Simulation summary

| formula | symmetry | system | method | remark | result | experiment |
|---|---|---|---|---|---|---|
| ZnWO4 | #13 | substitutional vanadium on the Zn site, 1 in 4 | DD-r2SCANH | - | calculated widest gap near the Fermi level 2.898 eV; calculated gap between filled and empty levels 1.713 eV; net spin moment of the cell 3 μB; largest spin moment on one atom 2.511 μB | - |
| Li2HfBr6 | #162 | V(Li)^{0} defect, 27-atom cell | r2SCAN+D3(BJ) | - | net spin moment of the cell 0.982 μB; largest spin moment on one atom 0.102 μB | - |
| TaV4Mo5 | #123 | - | r2SCAN+SOC | doubtful: it includes the strain energy of another functional's geometry | energy of formation -0.13 eV/atom | - |
| CoPtCu2 (110) surface | #99 | 7.5 Å film | HISS | - | net moment 0.63 μB/atom | - |
| Pt3Au2Cu4 | #12 | V(Pt)^{0} defect (next to 3 Au, 6 Cu and 3 Pt), 36-atom cell, from the pure elements | DFT-r2SCAN | - | defect formation energy 1.00 eV | - |
| TaWSe4 | Pmma | neutral Se vacancy (next to 2 Ta and 1 W), 24-atom cell | optB88-vdW | doubtful: the average over energy may be far from the value at the Fermi level itself, and can even change the other way | density of states within about 0.4 eV of the Fermi level 0.364 states/eV per atom | - |
| Mg2Cd2ZnTe5 | #119 | V(Zn)^{0} defect, 50-atom cell | mBEEF | - | largest spin moment on one atom 0.196 μB | - |
| Sr3RhIn3Sn2 (10-10) surface | #189 | 6.7 Å film | DFT-PBEsol | - | work function 3.43 eV | - |
| In2SnS | #122 | - | DFT-PBEsol | without LO-TO splitting | top optical phonon 227 cm-1 | - |
| HoAgTe2 (100) surface | #113 | 3.5 Å film | DFT-r2SCAN | - | surface energy 0.53 J/m2 | - |
| Ti2W4CN5 | P3m1 | B substituting for C, 1 in 4 | DFT-r2SCAN | - | lattice constant a 2.885 Å; lattice constant c 16.88 Å; mean distance from the doped site to its 6 nearest neighbours 2.182 Å; change in volume per atom 0.431 % | - |
| Ru2CuAl3 | - | (010) film, about 12 Å thick ({110} on the underlying cubic axes), with Co for the outermost Ru | HISS | - | density of states within about 0.2 eV of the Fermi level 0.212 states/eV per atom; spin polarisation near the Fermi level 35.94 %; largest spin moment on one atom 1.795 μB | - |
| SrY2F8 (001) surface | #5 | 15.4 Å film | HSE12 | - | calculated smallest direct gap 8.982 eV | - |
| K2Mo2O7 | #2 | - | DFT-HSE06 | - | lattice constant a 7.036 Å; lattice constant b 7.305 Å; lattice constant c 7.652 Å | - |
| ceria (CeO2) | Fm-3m | - | DFT-r2SCAN | - | energy of formation -3.72 eV/atom | formation enthalpy -1089 kJ/mol (fluorite, 298 K) |
| InGa5Al2N8 | #21 | H(i)^{0} defect, 32-atom cell, from the pure elements | DFT-r2SCAN | - | defect formation energy 3.01 eV | - |
| Pb2CdSnS4 | #25 | Sn(Cd)^{0} defect, 32-atom cell | DFT-r2SCAN | - | mean outward shift of the defect site's first shell of neighbours 0.091 Å; largest shift of a host atom 0.113 Å | - |
| CsTbS2 | #166 | - | DFT-PBEsol | - | volume 28.2 Å³/atom | - |
| Ti3Co2 | #123 | - | DFT-PBEsol | doubtful | density of states within about 0.4 eV of the Fermi level 1.107 states/eV per atom | - |
| YHfCo4 | #216 | - | DFT-r2SCAN | - | lattice constant a 7.016 Å | - |
| Lu2BiO2 | #139 | - | DFT-PBEsol | - | lowest optical phonon at the zone centre (negative if imaginary) 52.72 cm⁻¹ | - |
| Mn5PtNi6 | #47 | O(i)^{0} defect, 24-atom cell, from the pure elements | DFT-PBEsol | - | defect formation energy -0.64 eV | - |
| Rb2PdH4 | P42/mnm | (100) surface, 8.7 Å film | BEEF-vdW | - | electron affinity 1.95 eV | - |
| Sb4SSe3Te2 | #8 | V(Se)^{0} defect (site 3 of 3), 30-atom cell | rev-vdW-DF2 | - | calculated gap between filled and empty levels 0.054 eV | - |